PBEsol with spin–orbit coupling gives tetragonal AlCuPt2 in P4/mmm a Tc with μ* = 0.10 of 0.00 K and a Tc with μ* = 0.16 of 0.00 K.

PBEsol predicts that orthorhombic Ca2Ni7P4 in Pmn21 has a Tc with μ* = 0.10 of 0.16 K and a Tc with μ* = 0.16 of 0.00 K.